Computed values

According to HSE06, Ga3N2As (No. 156) (+2% (10-10) biaxial strain, out-of-plane dimension fixed) has a density of states within about 0.4 eV of the Fermi level of 0.064 states/eV per atom, an energy relative to the unstrained cell of 10.72 meV/atom and a mean in-plane stress, positive in tension of 5.626 GPa.

At the PBEsol level, GaAl2BN4 (No. 82) ((001) plane strained biaxially by -3%) shows a strain normal to the (001) plane of 2.942 %.

At the M06-SX level, YNi2P2 (No. 164) (same cell size and shape as ScNi2P2) shows a calculated band gap of 0.00 eV.

At the WC level, MgHgS2 (No. 166) (+1% (0001) biaxial strain, out-of-plane dimension fixed) shows a calculated band gap of 1.50 eV.